Computed values

Compound, Theory, Remark, Mo-C distance in the transition state (breaking bond) [Å], Magnitude of the transition state's imaginary frequency (rigid slab) [cm-1], Net Bader charge on the adsorbate in the transition state [e], Zero-point correction to the forward barrier [eV]
reaction Mo(CH2CHCH2)Cp(CO)* → MoCp(CO)* + CH2CHCH2* on Mo(111), rev-vdW-DF2, further bonds break past the saddle, 3.02, 52, -2.28, -0.10